Simulation summary

## TiTaSiGe (space group Pmmn)
r2SCAN results
cell parameter a: 3.601 angstrom
unit-cell parameter b: 4.632 angstrom
unit-cell edge length c: 7.526 angstrom
crystallographic density Dx: 8.719 g/cm³
average nearest-neighbor distance ⟨dNN⟩: 2.568 angstrom
shortest Si–neighbor distance in the first coordination shell: 2.533 angstrom